compound, method, remark, Cahill-Pohl minimum thermal conductivity at 300 K [W/(m K)], Cahill-Pohl minimum thermal conductivity at high temperature [W/(m K)], longitudinal speed of sound [km/s], transverse speed of sound [km/s]
a-Ti0.37La0.36Hf0.27O1.82, r²SCAN+rVV10, a learned potential made the glass, 0.89, 0.99, 4.98, 2.55